Computed values

| formula | space group | case | functional | remark | result |
|---|---|---|---|---|---|
| RuPd7Pt | No. 44 | - | PBEsol | doubtful | DOS within ~0.4 eV of EF 1.460 states/eV per atom; highest spin moment of any atom 1.403 μ_B; excess enthalpy over a mechanical mixture of I4/mmm RuPt8 and I4/mmm RuPd8 -5.776 meV atom⁻¹ |
| SrAu2ZnSn | No. 119 | point defect V_Zn⁰, 25-atom supercell | r2SCAN | - | DOS within ~0.4 eV of EF 0.449 states/eV per atom |